First-principles data

LAK on r2SCAN geometries run on amorphous In-Ga-Zn-O (In:Ga:Zn = 5:1:6), In atom (bonded to 5 O; 2.82 Å from the defect) at an O vacancy holding one H (charge +1; as H on metal; the missing O was bonded to 3 In and 1 Ga; nearest metals Ga at 1.7 Å, In at 2.4 Å, In at 2.4 Å, In at 2.8 Å and Zn at 3.5 Å) (remark: such values missed their lab check, which had only other elements; a learned potential made the glass) finished: quadrupole coupling C_Q of ¹¹⁵In = 256 MHz